DFT results

Task: estimate the PBEsol on HSE06 geometries result for the H-H pair (H_i–H_i) in α-Al2O3 (charge +1, spin 1/2, about C1 symmetry, nucleus: Al with 6 O at 1.90 to 1.93 Å and 1 H at 1.98 Å, 1.98 Å from the atom with the most spin) (remark: this charge is never the stable one).
Answer: e²qQ/h of ²⁷Al 0.27 MHz and net spin within the atom's Voronoi cell 0.001 electrons

Task: estimate the DD-PBE0 on HSE06 geometries result for a nitrogen–aluminum divacancy (VN–VAl) in wurtzite AlN (charge +3, spin 3/2, about Cs symmetry, nucleus: Al with 4 N at 1.87 to 1.88 Å, 1.88 Å from the atom with the most spin, mean of 2 alike) (remark: a state with opposed spins is lower; the ground state is unsure).
Answer: e²qQ/h of ²⁷Al -2.39 MHz and net spin within the atom's Voronoi cell 0.002 electrons